Computed values

Crystal, System, Functional, Remark, Binding energy to the surface (negative if bound) [eV]
TiCl4 adsorbed on OH-terminated amorphous InGaZnO4 (6.9 OH nm⁻²), "adsorbed without dissociation, 0.86/nm²", HSE06-D3//r2SCAN+rVV10, "not checked against measurements; one small patch, and a learned potential made the glass; the surface is metastable, as it has a lower form; a bond of the surface opens", -2.52